Simulation summary

| formula | symmetry | method | result |
|---|---|---|---|
| K4MnSc3Te8 | R-3m | r2SCAN+rVV10 | magnetisation 0.093 T; spin polarisation at Fermi level 81 % |
| C12H8CuN10 | P21/c | r2SCAN+rVV10 | magnetisation 0.034 T |
| La6Co13Bi | I4/mcm | r2SCAN | magnetisation 0.62 T; spin polarisation at Fermi level -38 % |
| VNi4Pd3 | I4/mmm | r2SCAN | magnetisation 0.039 T; spin polarisation at Fermi level -51 % |
| Co3Ni | I4/mmm | r2SCAN | magnetisation 1.70 T; spin polarisation at Fermi level -61 % |
| La2CuMnS5 | Cmc21 | r2SCAN | magnetisation 0.25 T; spin polarisation at Fermi level 96 % |
| CoNi3Pt | P21/m | r2SCAN | magnetisation 0.93 T; spin polarisation at Fermi level -76 % |
| RbBaMnS4 | P21/m | r2SCAN+rVV10 | magnetisation 0.12 T |